Simulation summary

Formula  Symmetry  Theory  ΔEf [eV atom⁻¹]
2H delafossite AuAlO2  -  r²SCAN+rVV10  -2.12
Mn3TiN4  Pm-3m  DFT-r2SCAN  -0.93
AcRhSi3  I4mm  DFT-PBEsol  -0.84
NaTi2O3  P-3m1  DFT-r2SCAN  -2.67
Ga2GeSiSe2  R3m  r²SCAN+rVV10  -0.45
Cu2O3  Fdd2  DFT-r2SCAN  -0.55
CaY8Mn7O24  P-1  r²SCANh  -3.07
IrCuGa2  Fm-3m  DFT-r2SCAN  -0.21
Ga2Al2Sb3As  P-4m2  r²SCAN+rVV10  -0.29
Tb2Tc3Ga  P63/mmc  DFT-r2SCAN  -0.36
Na2SbOF5  Pmn21  r²SCAN+rVV10  -2.60
CsKSn2O3  R-3m  DFT-r2SCAN  -1.57
InVO4-I  -  r²SCAN+rVV10  -2.29
α-LiGaGeO4  -  DFT-r2SCAN  -2.07
Pd16B3  C2/c  DFT-r2SCAN  -0.22
C4H4O4N4  Pna21  r²SCAN+rVV10  -0.09
Tl7Pb15Bi5O  R3m  r²SCAN+rVV10  -0.04
V2(BF4)F6  P1  r²SCAN+U+rVV10  -2.98
Mg2Pt2W3MoS16  Cmm2  r²SCAN+rVV10  -0.58
Cs2CaHgF6  Fm-3m  r²SCAN+rVV10  -3.02
Ba2SrO3  Pnma  DFT-HSE06  -2.60
BeIr2O4  Pnma  DFT-HSE06  -1.21
Ca2Sc2O5  Pnma  r²SCAN+rVV10  -3.55
ScHf8Sn3B12  P-3m1  DFT-r2SCAN  -0.90